Computed values

Formula	Symmetry	Method	Volume [Å³ per atom]
AlInN2	Cm	SevenNet-l3i5+D3(BJ) (machine-learned potential)	13